Simulation summary

* rhombohedral Ta2V3Co (No. 166): r2SCAN meta-GGA CIELAB lightness L* 83, colour parameter a* 0.00, colour coordinate b* 3, chroma (C*_ab) 3
* LiNbIrAl (F-43m): r2SCAN meta-GGA E(VB) − E(VB−1) 1.96 eV
* Ca2Pt5P2 (P4/mmm): r2SCAN meta-GGA density of states at the Fermi level 0.26 per eV per atom
* trigonal CaPtRhO6 (No. 163): r2SCAN meta-GGA mean local plus induced spin moment per Pt atom 0.66 Bohr magnetons, mean local plus induced spin moment per Rh atom 2.33 Bohr magnetons